compound & symmetry & functional & lowest zone-center optical phonon frequency (negative if imaginary) [cm-1] \\
\hline
ZrVSi2 & Pmmm & PET-OMAD-S (machine-learned potential) & -74.04 \\
Al2SbAs & P-4m2, #115 & SevenNet-0 (machine-learned potential) & 87.62 \\